PBEsol gives HfO₂ defect structure 121563 (monoclinic, atoms added: 1 Ti + 2 H, atoms removed: 1 Hf) an E_rel (start = 0) of -1.85 eV. PBEsol predicts that Si: the Si(001) surface with 2 Cl and 1 O added, structure 295123 has an E_rel (start = 0) of -0.71 eV. PBEsol predicts that ZrO2: monoclinic ZrO2 with 2 Al and 1 Cl added, and 2 Zr removed, in charge state −1, structure fc7af0 has an E_rel (start = 0) of 0.32 eV. PBEsol predicts that GaN: GaN with 1 C, 1 Mg and 1 H added, and 1 Ga and 2 N removed, structure ab5ad5 has an E_rel (start = 0) of -1.62 eV. r2SCAN meta-GGA gives In2O3: In2O3 with 3 O removed, in charge state +2, structure 693f3b an E_rel (start = 0) of -0.31 eV. PBEsol gives Ru: the Ru(0001) surface with 1 C and 1 O added, structure 37baf0 an E_rel (start = 0) of -1.16 eV. PBEsol gives WS2: monolayer WS2 with 1 O and 2 H added, and 2 W removed, structure 4e6fdf an E_rel (start = 0) of -1.69 eV. PBEsol gives Al2O3: α-Al2O3 with 1 C, 1 N and 1 H added, and 1 Al removed, in charge state −1, structure c297f9 an E_rel (start = 0) of -8.42 eV.